At the DD-RSH-CAM level, a Rh-for-Mg substitution in MgAl2O4 spinel shows a Rh–O nearest-neighbour bond length for charge 0 of 2.06 Å, an off-center distance of the Rh dopant, charge state 0 of 0.00 Å, a Rh–O nearest-neighbour bond length for charge -1 of 2.12 Å, an off-center distance of the Rh dopant, charge state -1 of 0.09 Å, a Rh–O nearest-neighbour bond length for charge -3 of 1.94 Å and an off-center distance of the Rh dopant, charge state -3 of 0.83 Å.